According to HISS + one-dimensional multiphonon theory with HSE06 coupling, Hg_Al in corundum (aluminum(III) oxide) (N↑ − N↓ equivalent to 1 μB at q = +2 and 2 μB at q = +1) (remark: the carrier changes its orbital on the way; from an extrapolated curve; other routes probably dominate; depends on where the coupling is taken; such values missed their lab check badly, and real capture can be far faster) has a direct multiphonon-emission cross section for valence-band hole capture at 300 K, q = +1 of 2e-21 cm².
According to r²SCAN+rVV10, monolayer CuYP2Se6 with a CuInP2S6-type structure (lowest-energy structure from a 2×1 supercell search, polar-phase lattice, space group P21) (remark: not checked against measurements; only roughly relaxed, and may have returned to the polar or another known form) has a ΔE relative to the polar state of -82 meV per 10-atom cell, a magnitude of the vacuum-level offset between its two sides of 0.00 V and an out-of-plane distance Δz between the two surface atomic planes of 3.95 Å.
At the rev-vdW-DF2//r²SCAN+rVV10 level, the etch step (*Ge)2(*GeF)GeF + Br(g) → (*Ge)2GeBrF + *GeF• (Br• breaking the Ge-Ge dimer bond) on germanium (100)-(2×1) with a single fluorine on each dimer atom (1.28 nm² surface cell) (remark: not checked against measurements; without the halogen atom's spin-orbit coupling) shows a reaction energy with the separated reactants as the zero of energy of -2.12 eV.
According to PBEsol, yttrium- and cerium-doped Pca2_1 HfO2 with the two dopants on 6.25% and 3.12% of the cation sites respectively and 1.56% of the O sites vacant for charge compensation (σ = 0, single SQS configuration, Hf29Y2CeO63) has an average clamped static dielectric constant of 23.1, a clamped static relative permittivity along a (long axis) of 20.5, a static dielectric tensor component ε_22 at constant strain of 24.7 and a static dielectric constant along the polar c axis at fixed strain of 23.9.
According to PBEsol, the band of the Hf-O stretch of O bonded to Hf and Mo (mixed with the antisymmetric Hf-O stretch of O bonded to three Hf and Mo; Mo-O stretch of O bonded to three Hf and Mo; one mode per cell) at the reacting site before the step O-H* + O-MoO2Cl* → (O)2MoO2* + HCl (earlier: MoO2Cl2 binds at O-H and loses Cl as HCl) on hydroxylated monoclinic HfO2(-111), with 2.3 terminal OH and 2.3 bridging OH per nm² (1.3 nm² cell) (remark: not checked against measurements; other bonds also changed, which the equation doesn't show) has a surface-normal component of the infrared intensity per cell of 3.0 km/mol.
At the r2SCAN level, a Ga atom (with a share of the trapped electrons; neighbours O at 1.84, 1.91 and 1.95 Å; nearest metal Ga at 2.52 Å; 1.59 Å from the defect) at an O vacancy (charge 0; the missing O was bonded to 2 Ga and 1 Zn; nearest metals Ga at 1.5 Å, Ga at 1.6 Å, Zn at 2.4 Å, Zn at 3.1 Å and Ga at 3.2 Å) in amorphous Ga-Zn oxide (Ga:Zn = 2:1) (remark: a learned potential made the glass) shows a Δn_s in the atomic sphere relative to the same atom without the defect of 0.07.
According to r²SCAN on HSE06 geometries, the (N_B–Al_B) defect complex in h-boron nitride (at the measured lattice, charge -1, spin 1/2, about C1 symmetry, nucleus: N with 2 B at 1.41 to 1.42 Å and 1 Al at 1.80 Å, 3.6 Å from the atom with the most spin) (remark: this charge is never the stable one; a lower, rearranged state exists; in a test radical the isotropic part was over 25% off the all-electron value) has an isotropic hyperfine parameter A_iso of ¹⁴N of 3.86 MHz and a ¹⁴N anisotropic hyperfine constant b (A∥ = a + 2b) of 0.53 MHz.
According to rev-vdW-DF2, surface decomposition of MoO2I2* to MoO2I* + I* on the Si termination of Mo5Si3(110) (remark: this method missed its lab check; close to its periodic image, so may depend on the cell's size; it probably has a faster way to split; no saddle, as the path falls straight to the products) has an energy of the highest point on the proposed path relative to the adsorbed reactant of 0.20 eV and an energy of the highest point on the proposed path relative to the gas-phase reactant of -3.24 eV.
According to r2SCAN, a Ga atom (bonded to 5 O; 1.99 Å from the defect) at an O vacancy (charge +2; the missing O was bonded to 3 Ga; nearest metals Ga at 1.9 Å, Ga at 1.9 Å, Ga at 2.0 Å, Ga at 3.5 Å and Ga at 3.6 Å) in amorphous InGaO_x (In/Ga = 1/5) (remark: such values missed their lab check; a learned potential made the glass) has a NQCC C_Q for Ga-71 of 18.0 MHz and a quadrupole asymmetry parameter η of 0.29.
At the r²SCAN+rVV10 on rev-vdW-DF2 geometries level, an ordered monolayer of the carboxylic acid C9H18O2 (R-COOH → RCOO* + ½ H2, R = octyl) on (10-10) face of bare ruthenium (surface density 4.36 molecules per nm², 1 in each cell) (remark: not checked against measurements) shows a ΔE_rxn per molecule (vs uncoated surface + gas, negative if favourable) of -2.58 eV and a work function of the bare surface of 4.83 eV.
According to r²SCAN+rVV10, a loss peak (mostly the O-H stretch of OH bonded to Hf; the lower in wavenumber of 2 such) in the infrared difference spectrum (after less before, reacting groups only, field normal to the surface, 20 cm-1 line width) of the step O-HfCl(OH)2* + H2O → O-Hf(OH)3* + HCl (earlier: HfCl4 binds at O-H and loses Cl as HCl, then H2O replaces the grafted group's Cl with OH, releasing HCl (twice)) on low-cristobalite SiO2(101) (single-silanol coverage: 4.9 nm⁻²) (cell area 1.6 nm²) (remark: not checked against measurements; the product may have lower forms) has an integrated IR intensity of a single line as high as the loss peak, per cell of 3.4 km/mol.
At the HSE06 level, an O vacancy holding one H (charge 0; as H on metal; the missing O was bonded to 2 In and 2 Ga; nearest metals Ga at 1.9 Å, Ga at 2.1 Å, In at 2.2 Å, In at 2.6 Å and Ga at 3.4 Å) in amorphous InGaO_x (In/Ga = 2/1) (remark: not checked against measurements; a learned potential made the glass; the structure isn't a minimum in HSE06; it may ionize in a larger cell) shows an energy above the average of the two neighbouring charge states (positive values indicate a form that is never stable) of 0.87 eV.
At the r²SCAN on r²SCAN+rVV10 geometries level, a Cl atom (in Cl3Ti; bonded to Ti, and to Mg of the surface) of the adsorbed product of the step TiCl4 → TiCl3* + Cl* on MgO(100) (clean surface) (areal coverage of 0.71 per square nanometer) (remark: the product may have lower forms) shows a Bader charge on Cl in the ground state of -0.70 e, a Bader charge on Cl in the core-hole state, including the charge of the hole of 0.01 e and an extra electrons in the adsorbate's Bader volumes with the core hole relative to the ground state (overestimate of charge transfer) of 0.21.
At the r²SCAN+rVV10 level, zinc blende Al0.75Sc0.25N with Ca on 4.17% of the cation sites and O on 4.17% of the anion sites (stress-free, one quasi-random Al34Sc12Ca2N46O2 cell) (remark: not checked against measurements) shows a lattice parameter a of 4.520 Å.
According to ωB97M-V/SMD//B3LYP-D4 with 12 explicit outer waters, [Zr(C5H8NO4)(OH)3(H2O)] dissolved in water (octahedral, singlet, ligand bound by 2 carboxyl O, protonated at amine N; ligand, in any protonation state: L-glutamate) has a summed IAO partial charge of the outer waters of 0.02 e.
At the r²SCAN + harmonic transition-state theory level, a threefold-coordinated Ge atom with one dangling bond and three Ge neighbours, near the interface between GeO2 and Ge(001) (0.9 Å into the Ge from interface 1, total charge 0, reaction: Ge-Cl + H2O → Ge-OH + HCl) (remark: one path at one site in one model; only H's modes are counted, with one too many at the saddle; no tunnelling; not checked against measurements) shows a forward H/D kinetic isotope effect at 125 °C of 2.9 and a forward H/D kinetic isotope effect at 400 °C of 1.8.
According to LAK on r²SCAN geometries, tin-doped BAs (F-43m) with a dopant concentration of 5.7×10²⁰ atoms/cm³ (1.56% of the boron replaced) (periodic dopants in charge state q = 0, undoped lattice parameters from r2SCAN, w/o SOC) (remark: the same calculation in HSE06 missed its lab check) has a calculated energy gap change due to doping, between the band edges of host character of -0.066 eV.
According to r2SCAN, Hf0.5Zr0.5O2 (polar orthorhombic Pca2₁) doped with Sr on 3.12% of the cation sublattice and charge-balanced by vacancies on 1.56% of O sites ((001) layer under equibiaxial strain of +1%, one Zr16Hf15SrO63 special quasi-random cell, domain-wall-free switching through Pbcm with oxygen displaced across the cation layers) (remark: the same calculation in r2SCAN+rVV10 missed its lab check; real films switch at far lower fields) has an intrinsic coercive field from the maximum slope of the switching path, forward of 17.2 MV/cm and an intrinsic coercive field from max. dE/dP along the path, backward switching of 17.2 MV/cm.
At the HSE06 ΔSCF on r²SCAN+rVV10 geometries level, an O atom (bonded to C, and to In of the surface; accepting an H bond from O) of intact adsorbed hexafluoroacetylacetone (enol) on In2O3(111) (bixbyite, clean surface) (areal coverage of 0.56 per square nanometer) (remark: not checked against measurements) shows an O 1s binding energy shift with respect to O bonded to C in Hhfac vapor of -2.24 eV.
At the r²SCAN+rVV10//rev-vdW-DF2 level, *CH3C(CH2)N decomposition to *CH3CN + *CH2 over the Si-terminated (111) facet of CoSi2 already covered by 5.4 N adatoms per nm² (surface cell area 1.12 nm²) (remark: not checked against measurements; the surface itself rearranges; the layer rearranges into a lower form than its reference; the layer has a lower arrangement that the search missed; may include a further rebuilding of the surface; the layer is metastable) shows a reaction energy with each species adsorbed separately of 1.62 eV.
At the DD-r²SCAN + one-dimensional multiphonon theory with HSE06 coupling level, the (N_i–C_Si) defect complex in elemental silicon (N↑ − N↓ equivalent to 1 μB at q = 0 and 0 μB at q = -1) (remark: such values missed their lab check badly, and real capture can be far faster) shows a direct MPE electron capture cross section at 300 K (initial charge 0) of 3.6e-14 cm².
At the G0W0@ωB97X-D3(BJ)//ωB97X-D3(BJ) level, gaseous ZnMe(nPr) (name: methyl(propyl)zinc) (remark: not checked against measurements) shows an ionisation energy of occupied level 14, counted from the highest, degenerate levels grouped of 21.7 eV and an ionisation energy of occupied level 15, counted from the highest, degenerate levels grouped of 24.6 eV.
According to HSE06, the (Se_As–As_Ga) defect complex in gallium monoarsenide (ground-state configuration in each charge state) has a formation energy change ΔE_form at the VBM for defect charge +1 and a -1.5% hydrostatic change in cell volume of 77 meV, a formation energy change ΔE_form at the VBM for defect charge +1 and a +1.5% hydrostatic change in cell volume of -76 meV, a strain-induced change in formation energy of the defect in charge state +1 with the Fermi level at the valence band maximum, most favourable orientation, (001) biaxial strain of -2% of 173 meV, a strain-induced change in formation energy of the defect in charge state +1 with the Fermi level at the valence band maximum, most favourable orientation, (001) biaxial strain of +2% of 0 meV, a strain-induced shift in formation energy for the lowest-energy defect orientation, uniaxial stress along [110], -1% strain, q = +1, E_F = E_VBM of 39 meV and a strain-induced shift in formation energy for the lowest-energy defect orientation, uniaxial stress along [110], +1% strain, q = +1, E_F = E_VBM of -48 meV.
According to r²SCAN on r²SCAN+rVV10 geometries, the reaction Zn-O + CH3OH → Zn-OCH3 + H-O of one molecule with one Zn-O bond in InGaZnO4 in the amorphous state (at a representative 1.95 Å Zn–O bond, attacked Zn coordinated by 4 O, leaving O by 2 Zn and 2 In at 93°, 93° and 127° to the bond) (remark: the same calculation in r2SCAN+rVV10 missed its lab check on reaction energies; a learned potential made the glass; other bonds change too; the search is unsure in glasses with a metal; the molecule falls apart with no barrier; the attacked bond doesn't fully break; includes a lasting rearrangement of the glass) has a reaction energy relative to the gas-phase molecule and the pristine glass (negative = exothermic) of 2.96 eV.
According to r2SCAN, Ge-doped Σ11 (113)[1-10] symmetric tilt grain boundary in fcc Cu (Cu-site substitution at the site of greatest compression, GB area per solute 0.85 nm²) (remark: this method missed its lab check) has an impurity segregation energy with respect to the substitutional position in bulk Cu (negative = attractive) of 0.01 eV.
According to HSE06, a Si monovacancy near the interface between HfO2 and Si(001) (in Si, 1.7 Å from interface 1 (upper Si(001) face in contact with HfO2), site coordinated by 4 Si) (remark: one site in one model; the defect moves or rebonds away from this site) has a minimum Si–Si distance across the vacancy (q = -1) of 2.36 Å and a Hirshfeld spin moment of the Si atom carrying the most spin, charge state -1 of 0.18 μB.
At the r²SCAN+rVV10 level, cation-codoped polar orthorhombic ZrO2 containing Ge (3.12% of cation sites) and Ti (3.12% of cation sites) (σ = 0, single SQS configuration, Zr30GeTiO64) shows an average first-shell bond length of O of 2.122 Å.
According to r²SCAN+rVV10, cation-codoped polar orthorhombic Hf0.5Zr0.5O2 containing La (12.5% of cation sites) and W (6.25% of cation sites) (zero pressure, single Hf13Zr13La4W2O64 SQS realization, lowest switching path found with all atoms free to move independently, 32 f.u.) (remark: not checked against measurements; the path passes a structure below both polar states) has a ferroelectric switching energy barrier of 4.8 meV per formula unit.
According to r2SCAN, In2O3 in the Ia-3 structure with 1.56% substitution of In by Ta (4.8×10²⁰ cm⁻³) (neutral dopants in a periodic supercell, site with 6 O neighbours, lattice fixed at the undoped host's r2SCAN values, site symmetry 2) (remark: not checked against measurements; another form is close in energy, and other methods may prefer it) has a spin-orbit correction to the Fermi energy measured from the conduction band minimum of the undoped host with rigid bands at the same electron density of -0.001 eV.
At the r²SCAN with a full core hole level, an O atom (neighbours Zn at 1.93 Å (which has 3 O), Zn at 2.01 Å (4 O), In at 2.18 Å (6 O), In at 2.20 Å (5 O); 2.59 Å from the defect) at an O vacancy (charge +2; the missing O was bonded to 3 In and 1 Zn; nearest metals In at 2.2 Å, Zn at 2.2 Å, In at 2.5 Å, In at 2.5 Å and Zn at 3.2 Å) in amorphous InZnO_x (In/Zn = 1/2) (broadening of 1 eV, energy axis shifted so the ZnO peak matches experiment) (remark: such values missed their lab check; a learned potential made the glass; includes a lasting rearrangement of the glass) shows an O K-edge absorption onset at a cross section of 0.25 Mb of 531.68 eV, an absorption-weighted mean photon energy ⟨E⟩ at the O K edge from 528 to 548 eV of 538.36 eV, a position of the 1st of 2 absorption peaks at the O K edge of 533.9 eV and a position of the 2nd of 2 oxygen K-edge absorption peaks of 537.2 eV.
At the r²SCAN+rVV10//rev-vdW-DF2 level, the reaction Hf(CH3)(NH2)Cp2* + H* → Hf(NH2)Cp2* + CH4* on Hf/N-terminated HfN(100) (remark: the same calculation in rev-vdW-DF2 missed its lab check) shows an activation energy relative to the separately adsorbed reactants of 2.13 eV.
According to r²SCAN with semicore states, an O atom (bonded to 1 In and 3 Zn at 1.93 to 2.10 Å) in amorphous InZnO_x (In/Zn = 1/5) (defect-free, melt-quenched sample 6) (remark: such values missed their lab check; a learned potential made the glass) has a nuclear quadrupole coupling constant C_Q of ¹⁷O of 2.51 MHz.